When a hexagonal Si2TaTi(11-20) slab (space group P-6m2) (thickness t = 7.3 Å) is calculated with PET-OMAD-S (machine-learned potential), the surface energy is 1.96 J m⁻². When V_B^{×} in wurtzite BP (36 atoms/cell) is calculated with DFT-LDA (remark: doubtful), the M_tot per cell is 0.250 μ_B and the maximum local spin moment is 0.045 μ_B. We ran MACE-MPA-0 (machine-learned potential) on Se_S (next to 3 Cd and 1 Mn) in trigonal Cd2MnS3 (space group P3m1) (1 out of 12) (remark: not the ground state) and found that its ΔE_sub is 0.17 eV. When a β-I2Pt(010) slab (space group P21/c) (thickness t = 17.0 Å) is calculated with GGA-PBEsol, the average nearest-neighbor distance is 2.582 Å, the film thickness measured between the outermost atomic centers is 15.01 Å and the shortest interatomic distance is 2.526 Å. We ran PBE+D3(BJ) on a 2D sheet of monoclinic PdPtSe2Te2 (space group Pm) (1-layer) (remark: doubtful) and found that its CBM depth below vacuum is 5.00 eV. When monoclinic AlGaInN3 (space group P21) is calculated with rev-vdW-DF2, the m_e* is 0.18 m0. When V_S^{×} in a sheet of GaS (36 atoms/cell) is calculated with HSE06@PBE (remark: doubtful), the CBM depth below vacuum is 4.58 eV. We ran SevenNet-0 (machine-learned potential) on a tetragonal NbP(110) slab (space group I41md) (thickness t = 5.9 Å) and found that its surface energy is 1.70 J m⁻². When an orthorhombic As2OSi2(010) slab (space group Cmc21) (thickness t = 6.3 Å) is calculated with MACE-MPA-0 (machine-learned potential), the surface energy is 0.23 J m⁻². We ran r2SCAN meta-GGA on V_Al^{×} (site 3 of 5) in trigonal ordered W0.5Mo0.5Al5 (space group P312) (36 atoms/cell) and found that its mean outward relaxation of the nearest neighbours around the defect is -0.021 Å and its greatest distance moved by any host atom is 0.130 Å. When rhombohedral In2N7Sc5 (space group R-3m) is calculated with GGA-PBEsol, the computed max. energy gap near E_F is 0.695 eV and the computed E_LUMO − E_HOMO is 0.695 eV. We ran GGA-PBE on the (001) surface of η-AuSn4 (space group Ccce) (10.0 Å film) and found that its work function φ is 4.28 eV. When a 2D sheet of monoclinic MoNbS4 (space group Cm) (3 ML) is calculated with PBE+D3(BJ), the cleaving energy is 0.62 J m⁻². When zinc-blende BeS (space group F-43m) is calculated with PBE+D4, the average electronic part of the relative permittivity is 5.262, the orientationally averaged refractive index in the long-wavelength limit is 2.294 and the birefringence n_∥ − n_⊥ relative to the optic axis is 0.000. When the (100) surface of SnSi2Ge3 (space group I-4m2) (6.1 Å film, hydrogen-capped) is calculated with HSE06@PBE, the computed band gap E_g is 1.70 eV. When V_In^{×} in rhombohedral AlAsInP (space group R3m) (28 atoms/cell) is calculated with GGA-PBE (remark: doubtful: the moment doesn't fit the electron count, so bands are partly filled on this k-mesh), the M_tot per cell is 0.782 μ_B and the maximum local spin moment is 0.222 μ_B. When an orthorhombic VW(010) slab (space group Cmmm) (thickness t = 11.0 Å) is calculated with DFT-LDA (remark: doubtful: it includes the strain energy of another functional's geometry), the surface energy is 3.27 J m⁻². When orthorhombic CN2Nb2W (space group Amm2) is calculated with GGA-PBEsol, the computed band gap E_g is 0.00 eV. When tetragonal Al4CoCu (space group I422) is calculated with r2SCAN meta-GGA, the electronic density of states near the Fermi level (within about 0.4 eV) is 0.450 states/eV per atom. When zinc-blende HgSe (space group F-43m) is calculated with GGA-PBEsol, the formation energy per atom is -0.20 eV/atom. Measurements on it find a formation enthalpy of -59 kJ/mol, or -0.306 eV/atom (cubic). We ran GGA-PBE on a 2D sheet of Ge4H (bromine replacing the outermost hydrogen) and found that its work function φ is 5.43 eV. When a tetragonal AsTa(100) slab (space group I41md) (thickness t = 3.4 Å) is calculated with GGA-PBE, the CBM depth below vacuum is 4.78 eV. When a 2D sheet of HfSTe is calculated with AM05, the work function φ is 4.67 eV. We ran MACE-MPA-0 (machine-learned potential) on cubic MgO8Rh4Zn (space group F-43m) and found that its formation energy per atom is -1.22 eV/atom.